Within DFT-HSE06, IrSiTe(010) surface in No. 14 (12.5 Å thick layer) is found to have a mean distance to the nearest neighbour of 2.414 Å, a distance between the film's outermost nuclei of 11.09 Å and a shortest distance between two atoms of 2.257 Å.
Within DFT-PBEsol, the (001) surface of GdLuO3 in Pnma (8.4 Å film) is found to have a mean distance to the nearest neighbour of 2.178 Å, a distance between the film's outermost nuclei of 7.121 Å and a shortest distance between two atoms of 2.116 Å.
Within DFT-r2SCAN, Ta$_{7}$Ir$_{6}$(10$\bar{1}$1) surface in No. 166 (13.4 Å thick layer) is found to have a mean distance to the nearest neighbour of 2.640 Å, a distance between the film's outermost nuclei of 12.77 Å and a shortest distance between two atoms of 2.546 Å.
Within DFT-r2SCAN, Hf$_{3}$TaNb$_{2}$C$_{6}$(010) surface in No. 12 (9.6 Å thick layer) is found to have a mean distance to the nearest neighbour of 2.173 Å, a distance between the film's outermost nuclei of 7.928 Å and a shortest distance between two atoms of 2.091 Å.
Rb$_{2}$ReBr$_{6}$(111) surface in No. 225 (12.1 Å thick layer) was studied in DFT-HSE06 (remark: not the ground state), where its mean distance to the nearest neighbour equals 2.772 Å, its distance between the film's outermost nuclei equals 9.114 Å and its shortest distance between two atoms equals 2.507 Å.
Within DFT-r2SCAN, Pt$_{2}$Sn$_{3}$(11$\bar{2}$0) surface in No. 167 (10.2 Å thick layer) is found to have a mean distance to the nearest neighbour of 2.600 Å, a distance between the film's outermost nuclei of 8.882 Å and a shortest distance between two atoms of 2.591 Å.
Zr$_{8}$Si(001) surface in No. 139 (8.4 Å thick layer) was studied in DFT-r2SCAN, where its mean distance to the nearest neighbour equals 2.936 Å, its distance between the film's outermost nuclei equals 6.398 Å and its shortest distance between two atoms equals 2.903 Å.
Within DFT-r2SCAN, D019 MoIr$_{3}$(0001) surface (4.4 Å thick layer) is found to have a mean distance to the nearest neighbour of 2.563 Å, a distance between the film's outermost nuclei of 2.066 Å and a shortest distance between two atoms of 2.563 Å.
KTaO$_{3}$(110) surface in No. 15 (7.8 Å thick layer) was studied in DFT-HSE06, where its mean distance to the nearest neighbour equals 2.021 Å, its distance between the film's outermost nuclei equals 7.184 Å and its shortest distance between two atoms equals 1.771 Å.
ordered CdS$_{0.5}$Se$_{0.5}$(110) surface in No. 122 (6.3 Å thick layer) was studied in DFT-HSE06, where its mean distance to the nearest neighbour equals 2.515 Å, its distance between the film's outermost nuclei equals 4.704 Å and its shortest distance between two atoms equals 2.463 Å.
Within DFT-HSE06, the (010) surface of CuBSSe in Cc (14.4 Å film) is found to have a mean distance to the nearest neighbour of 2.048 Å, a distance between the film's outermost nuclei of 13.93 Å and a shortest distance between two atoms of 1.870 Å.
The (110) surface of W3GeSi5 in I4mm (6.8 Å film) was studied in DFT-r2SCAN, where its mean distance to the nearest neighbour equals 2.514 Å, its distance between the film's outermost nuclei equals 5.023 Å and its shortest distance between two atoms equals 2.456 Å.
Within DFT-HSE06, Cs$_{2}$Zn$_{2}$STe$_{2}$(110) surface in No. 12 (12.4 Å thick layer) is found to have a mean distance to the nearest neighbour of 2.701 Å, a distance between the film's outermost nuclei of 12.03 Å and a shortest distance between two atoms of 2.242 Å.
Within DFT-r2SCAN, the (10-10) surface of Ba2Pt3Zn6 in P-62m (20.3 Å film) is found to have a mean distance to the nearest neighbour of 2.673 Å, a distance between the film's outermost nuclei of 18.47 Å and a shortest distance between two atoms of 2.472 Å.
Within DFT-HSE06, BeZn$_{3}$Te$_{4}$(100) surface in No. 121 (11.9 Å thick layer) is found to have a mean distance to the nearest neighbour of 2.488 Å, a distance between the film's outermost nuclei of 12.57 Å and a shortest distance between two atoms of 2.373 Å.
The (100) surface of TiCo2NiSi2 in Pmn21 (3.6 Å film) was studied in DFT-r2SCAN, where its mean distance to the nearest neighbour equals 2.180 Å, its distance between the film's outermost nuclei equals 3.021 Å and its shortest distance between two atoms equals 2.136 Å.
Ca$_{3}$Zn$_{4}$(010) surface in No. 71 (11.1 Å thick layer) was studied in DFT-r2SCAN, where its mean distance to the nearest neighbour equals 2.774 Å, its distance between the film's outermost nuclei equals 8.771 Å and its shortest distance between two atoms equals 2.474 Å.
Rb$_{2}$CoO$_{3}$(110) surface in No. 64 (7.8 Å thick layer) was studied in DFT-PBEsol (remark: not the ground state), where its mean distance to the nearest neighbour equals 2.044 Å, its distance between the film's outermost nuclei equals 7.560 Å and its shortest distance between two atoms equals 1.634 Å.
ordered AgIn$_{0.5}$Ga$_{0.5}$Te$_{2}$(100) surface in No. 121 (12.5 Å thick layer) was studied in DFT-HSE06, where its mean distance to the nearest neighbour equals 2.720 Å, its distance between the film's outermost nuclei equals 12.33 Å and its shortest distance between two atoms equals 2.640 Å.
Within DFT-r2SCAN, the (11-20) surface of Mg2RuSn in P63/mmc (9.1 Å film) is found to have a mean distance to the nearest neighbour of 2.687 Å, a distance between the film's outermost nuclei of 7.101 Å and a shortest distance between two atoms of 2.544 Å.
A two-dimensional crystal of Ge$_{3}$As$_{2}$P in No. 12 (layer count 2) was studied in r2SCAN+D3(BJ), where its mean distance to the nearest neighbour equals 2.390 Å, its height between the outermost atoms equals 11.59 Å and its mean spacing of the layers equals 6.787 Å.
Mo$_{3}$Al$_{2}$C(001) surface in No. 213 (3.4 Å thick layer) was studied in DFT-r2SCAN, where its mean distance to the nearest neighbour equals 2.277 Å, its distance between the film's outermost nuclei equals 2.606 Å and its shortest distance between two atoms equals 2.007 Å.
The (001) surface of SrMg4Ag2 in P42/mnm (4.6 Å film) was studied in DFT-r2SCAN, where its mean distance to the nearest neighbour equals 2.829 Å, its distance between the film's outermost nuclei equals 2.353 Å and its shortest distance between two atoms equals 2.753 Å.
The (10-10) surface of Au5CuSn6 in P-31m (12.9 Å film) was studied in DFT-r2SCAN, where its mean distance to the nearest neighbour equals 2.723 Å, its distance between the film's outermost nuclei equals 10.64 Å and its shortest distance between two atoms equals 2.683 Å.
Within DFT-r2SCAN, Au$_{2}$Cu$_{3}$(0001) surface in No. 166 (14.3 Å thick layer) is found to have a mean distance to the nearest neighbour of 2.517 Å, a distance between the film's outermost nuclei of 13.22 Å and a shortest distance between two atoms of 2.432 Å.
A (010)-cut slab of Sc$_{2}$ZrNiAu$_{2}$Al$_{3}$ (approximately 12 Å in thickness, {10-10}-oriented in the parent hexagonal frame, copper in place of the outermost gold) was studied in DFT-PBEsol, where its mean distance to the nearest neighbour equals 2.591 Å, its height between the outermost atoms equals 10.76 Å and its distance from a replaced site to the nearest atom of the rest of the film equals 2.626 Å.
Within DFT-PBEsol, a (110)-cut slab of HfTi$_{2}$Se (~10 Å thick, indexed on the ordered crystal's axes, outermost Ti replaced by Mo) is found to have a mean distance to the nearest neighbour of 2.540 Å, a height between the outermost atoms of 8.788 Å and a distance from a replaced site to the nearest atom of the rest of the film of 2.413 Å.
Sr$_{2}$Ag$_{2}$PBi(11$\bar{2}$0) surface in No. 156 (9.3 Å thick layer) was studied in DFT-PBEsol, where its mean distance to the nearest neighbour equals 2.749 Å, its distance between the film's outermost nuclei equals 8.284 Å and its shortest distance between two atoms equals 2.411 Å.
Within DFT-PBEsol, a (100)-cut slab of VRh$_{2}$ (thickness of about 10 Å, with substitution of the outermost Rh by Cu) is found to have a mean distance to the nearest neighbour of 2.471 Å, a height between the outermost atoms of 9.365 Å and a distance from a replaced site to the nearest atom of the rest of the film of 2.505 Å.
The (10-10) surface of ReO3 in P6/mmm (12.3 Å film) was studied in DFT-r2SCAN, where its mean distance to the nearest neighbour equals 1.952 Å, its distance between the film's outermost nuclei equals 11.38 Å and its shortest distance between two atoms equals 1.861 Å.
Within DFT-r2SCAN, the (110) surface of AuBi in Fm-3m (10.3 Å film) is found to have a mean distance to the nearest neighbour of 2.865 Å, a distance between the film's outermost nuclei of 8.218 Å and a shortest distance between two atoms of 2.793 Å.
Within HSE06+D3, a sheet of Hf2TiSe6 in P-31m (4 layers) is found to have a mean distance to the nearest neighbour of 2.586 Å, a height between the outermost atoms of 22.03 Å and a mean spacing of the layers of 6.314 Å.